DFT results

HfCl3I + HI → HfCl2I2 + HCl TS (protolysis, gas phase), on the singlet potential energy surface by ωB97X-D3(BJ) → forming H–Cl bond length 1.61 Å, Mayer bond order (MBO) of the H–Cl bond being formed 0.38
encounter complex in the gas-phase protolytic reaction of Pt(OH)Cl(CO)2 with H2O yielding Pt(OH)2(CO)2 and HCl, spin singlet by ωB97X-D3(BJ) → r(H–Cl) for the bond made in the reaction 4.30 Å, MBO of the H–Cl bond that forms in the reaction 0.00
encounter complex of IrCl(CO)3 and HN(CH3)2 in the gas-phase protolysis yielding Ir(N(CH3)2)(CO)3 and HCl, spin singlet by ωB97X-D3(BJ) → r(H–Cl) for the bond made in the reaction 2.59 Å, MBO of the H–Cl bond that forms in the reaction 0.04